compound  symmetry  system  theory  remark  result
tetragonal Ag2CdSe4  I4_1/a  -  HLE17  -  electronic density of states near the Fermi level (within about 0.4 eV) 0.447 states/eV per atom
Hf3Ru2Ga  P4/mmm  -  OFR2  -  electronic density of states near the Fermi level (within about 0.4 eV) 0.612 states/eV per atom
Mg3Ni4Pd2Sb3  Imm2  -  optB86b-vdW  -  electronic density of states near the Fermi level (within about 0.4 eV) 0.446 states/eV per atom
Ba6InGaO10  I-42m  -  r²SCAN  -  electronic density of states near the Fermi level (within about 0.4 eV) 1.078 states/eV per atom; frequency of the highest optical mode at Γ in the computed cell 627.1 1/cm
monoclinic Ta10AgAu  C2/m  -  rev-vdW-DF2  -  electronic density of states near the Fermi level (within about 0.4 eV) 0.958 states/eV per atom
monoclinic Y2ZrZn3  C2/m  -  r²SCAN  -  electronic density of states near the Fermi level (within about 0.4 eV) 0.834 states/eV per atom
monoclinic BaZnCu2  C2/m  -  TM  doubtful  electronic density of states near the Fermi level (within about 0.4 eV) 0.554 states/eV per atom
Pd9AlIn2  Immm  +1.6% biaxial strain in the (001) plane  HSEsol  -  electronic density of states near the Fermi level (within about 0.4 eV) 0.286 states/eV per atom; strain energy 4.364 meV per atom; mean in-plane stress σ_∥ (positive = tensile) 2.536 GPa
monoclinic Ca2HfZrSb4  P2/m  -  HSE  -  electronic density of states near the Fermi level (within about 0.4 eV) 0.163 states/eV per atom
trigonal Ga2Al4N5P  P3m1  +2.25% biaxial strain in the (11-20) plane, other dimensions held  AM05  -  electronic density of states near the Fermi level (within about 0.4 eV) 0.065 states/eV per atom
tetragonal Ti3NbMoAl  I4/mmm  -  r²SCAN  -  electronic density of states near the Fermi level (within about 0.4 eV) 1.194 states/eV per atom
orthorhombic TaIrRhZn  Imm2  -  vdW-DF2  -  electronic density of states near the Fermi level (within about 0.4 eV) 0.363 states/eV per atom
monoclinic PbSi2CGe2  Cm  -  GGA-PBEsol  doubtful: it relaxed to a cell whose proportions differ from the given one's by over 8%  electronic density of states near the Fermi level (within about 0.4 eV) 0.079 states/eV per atom
pyrite-type RuO2  -  -  GGA-PBEsol  -  electronic density of states near the Fermi level (within about 0.4 eV) 0.541 states/eV per atom
orthorhombic Ni5Sn  Cmmm  -  GGA-PBEsol  -  electronic density of states near the Fermi level (within about 0.4 eV) 1.370 states/eV per atom; DOS spin polarization near E_F -14.20 %; frequency of the highest optical mode at Γ in the computed cell 289.8 1/cm; highest spin magnetic moment among all atomic sites 0.161 μB
tetragonal La6MnZnN2  I4/mmm  -  GGA-PBEsol  -  electronic density of states near the Fermi level (within about 0.4 eV) 0.955 states/eV per atom; DOS spin polarization near E_F -11.23 %; VRH shear modulus G 31.33 GPa; aggregate Young's modulus Y (VRH) 79.61 GPa; frequency of the highest optical mode at Γ in the computed cell 375.6 1/cm; highest spin magnetic moment among all atomic sites 3.745 μB
tetragonal Sr3LaFe4C4  I4mm  -  HSE  -  electronic density of states near the Fermi level (within about 0.4 eV) 0.388 states/eV per atom
tetragonal ScTiZr6Cu4  I4mm  -  BEEF-vdW  -  electronic density of states near the Fermi level (within about 0.4 eV) 0.761 states/eV per atom
tetragonal TiVGe  P4/nmm  -  HSE  -  electronic density of states near the Fermi level (within about 0.4 eV) 0.392 states/eV per atom
orthorhombic IrGe  Pnma  -  AM05  -  electronic density of states near the Fermi level (within about 0.4 eV) 0.523 states/eV per atom
monoclinic Ni6Au3Zn2Cu  C2/m  -  HISS  doubtful: the cell isn't fully relaxed  electronic density of states near the Fermi level (within about 0.4 eV) 0.235 states/eV per atom; DOS spin polarization near E_F -10.71 %; highest spin magnetic moment among all atomic sites 1.012 μB; alloy formation enthalpy from the P4/mmm parent compounds Ni2AuZn and Ni2AuCu 9.673 meV per atom
trigonal HfNb3Ti2N6  P3m1  -  GGA-PBEsol  -  electronic density of states near the Fermi level (within about 0.4 eV) 0.349 states/eV per atom; VRH shear modulus G 170.6 GPa; aggregate Young's modulus Y (VRH) 432.8 GPa; elastic stiffness coefficient c11 578.4 GPa; elastic stiffness coefficient c12 178.8 GPa; elastic stiffness coefficient c13 165.1 GPa
Ti3Mo  Imma  -  r²SCAN  doubtful: the average over energy may be far from the value at the Fermi level itself, and can even change the other way  electronic density of states near the Fermi level (within about 0.4 eV) 1.263 states/eV per atom
monoclinic Y2ScPt6Pd3  C2/m  +0.75% biaxial strain in the (010) plane  r²SCAN  -  electronic density of states near the Fermi level (within about 0.4 eV) 0.649 states/eV per atom; strain energy 1.807 meV per atom; mean in-plane stress σ_∥ (positive = tensile) 2.247 GPa